Calculated properties

crystal, case, method, remark, isotropic ¹⁷O hyperfine constant a_iso [MHz], smallest-magnitude ¹⁷O A-tensor principal component [MHz], intermediate-magnitude principal component of the oxygen-17 hyperfine interaction [MHz], oxygen-17 principal hyperfine parameter A of largest magnitude [MHz]
amorphous InGaZnO4 generated with a cooling rate of 270 K/ps, "O atom (neighbours Ga at 1.82 Å (which has 4 O), In at 2.12 Å (4 O), In at 2.18 Å (6 O), In at 2.47 Å (5 O); 3.09 Å from the defect) at an O vacancy holding one H (charge 0; as H on metal; the missing O was bonded to 2 In, 1 Ga and 1 Zn; nearest metals In at 2.1 Å, Zn at 2.2 Å, In at 2.3 Å, Ga at 3.2 Å and Ga at 3.4 Å)", r²SCAN, not checked against measurements; a learned potential made the glass; it may ionize in a larger cell; this form is never the stable one in HSE06, -83.0, -74.0, -74.0, -100